Computed values

When CuAu-ordered InGaSb2 in P-4m2 is calculated with DFT (LDA), the cell volume per atom is 30.3 Å3/atom.
When L12 ZrIr3 in Pm-3m is calculated with DFT-PBEsol (remark: without LO-TO splitting), the highest optical phonon frequency at Γ is 212 1/cm.